Simulation summary

Compound & Space group & Case & Functional & Remark & Result \\
\hline
tetragonal ordered Ta₁.₅Nb₀.₅VC₃ & P4mm & - & r²SCAN & - & density of states within about 0.4 eV of the Fermi level 0.439 states/eV per atom \\
BeHfSi & P63/mmc & - & PBEsol & - & formation energy -0.70 eV/atom \\
monoclinic ordered Cd₀.₆Zn₀.₄S(100) & C2 & thickness t = 17.9 Å & PBEsol & - & electron affinity 5.01 eV \\
FrK2As & Fm-3m & - & PBEsol & without LO-TO splitting & highest zone-center phonon frequency 115 cm-1 \\